According to r²SCAN+rVV10 with HSE06 band edges, tetragonal TaO2 (110) on top of hexagonal AlN (11-20) (remark: this method failed a lab check: a barrier's change between two metals on one substrate) has an electron barrier height of 2.25 eV and a hole barrier height of 3.40 eV.
At the r²SCAN+rVV10 with HSE06 band edges level, cubic ScPd3 (100) on top of B1 NaI (100) (remark: this method failed a lab check: a barrier's change between two metals on one substrate) shows an electron barrier height of 1.64 eV and a hole barrier height of 2.83 eV.
At the r²SCAN+rVV10 with HSE06 band edges level, I41/amd Sn(110) on P-3m1 MgO2H2(0001) (remark: this method failed a lab check: a barrier's change between two metals on one substrate) shows an electron barrier height of 5.11 eV and a hole barrier height of 1.43 eV.
According to r²SCAN with HSE06 band edges, K deposited on InAs (100) (remark: this method failed a lab check: a barrier's change between two contacts on one III–V crystal; this method failed a lab check: a barrier's change between two nitrides or other such compounds on Si or Ge) has an electron barrier height of -0.647 eV and a hole barrier height of 0.896 eV.
At the r²SCAN+rVV10 with HSE06 band edges level, tetragonal TiAl3 (001) on top of rock-salt MgO (100) (remark: this method failed a lab check: a barrier's change between two metals on one substrate) shows an electron barrier height of 2.82 eV and a hole barrier height of 3.87 eV.
At the r²SCAN+rVV10 with HSE06 band edges level, TaN (10-11) [P-62m] on top of cubic SrTe (100) (remark: this method failed a lab check: a barrier's change between two metals on one substrate) shows an electron barrier height of 0.777 eV and a hole barrier height of 1.42 eV.
At the r²SCAN with HSE06 band edges level, Cd on InGaAs2(001) (remark: this method failed a lab check: a barrier's change between two contacts on one III–V crystal; this method failed a lab check: a barrier's change between two nitrides or other such compounds on Si or Ge) shows an electron barrier height of 0.205 eV and a hole barrier height of 0.314 eV.
When Rh on Ge is measured, the Schottky barrier for electrons is 0.4 eV (300 K, n-type, highest reported value). At the r²SCAN with HSE06 band edges level, Rh deposited on Ge (110) shows an electron barrier height of 0.702 eV and a hole barrier height of -0.0493 eV.
At the r²SCAN with HSE06 band edges level, RhGe deposited on CdS (000-1) (remark: this method failed a lab check: a barrier's change between two contacts on one III–V crystal; this method failed a lab check: a barrier's change between two nitrides or other such compounds on Si or Ge) shows an electron barrier height of 0.561 eV and a hole barrier height of 1.60 eV.
At the r²SCAN with HSE06 band edges level, RhSi on BeTe(001) (remark: this method failed a lab check: a barrier's change between two contacts on one III–V crystal; this method failed a lab check: a barrier's change between two nitrides or other such compounds on Si or Ge) shows an electron barrier height of 2.17 eV and a hole barrier height of 0.236 eV.
In the lab, Hf on HfO2 shows a Schottky barrier for electrons of 2.15 eV (passive or anodic film on its parent metal, in electrolyte, internal photoemission). According to r²SCAN+rVV10 with HSE06 band edges, Hf(0001) on HfO2(−111) (baddeleyite structure) has an electron barrier height of 1.45 eV.
At the r²SCAN+rVV10 with HSE06 band edges level, hexagonal Co (0001) on top of cubic C (111) (remark: this method failed a lab check: a barrier's change between two metals on one substrate) shows an electron barrier height of 4.51 eV and a hole barrier height of 0.794 eV.
According to r²SCAN+rVV10 with HSE06 band edges, Hf(0001) on CaF2(110) (fluorite structure) has an electron barrier height of 2.84 eV.
According to r²SCAN with HSE06 band edges, Sr on Ga2AsSb(001) (remark: this method failed a lab check: a barrier's change between two contacts on one III–V crystal; this method failed a lab check: a barrier's change between two nitrides or other such compounds on Si or Ge) has an electron barrier height of -0.175 eV and a hole barrier height of 0.586 eV.
At the r²SCAN with HSE06 band edges level, SrSi on Si(111) shows an electron barrier height of 0.682 eV and a hole barrier height of 0.437 eV.
At the r²SCAN+rVV10 with HSE06 band edges level, rhombohedral SrSn2As2 (0001) on top of rhombohedral ZnSnF6 (01-12) (remark: this method failed a lab check: a barrier's change between two metals on one substrate) shows an electron barrier height of 0.0939 eV and a hole barrier height of 6.23 eV.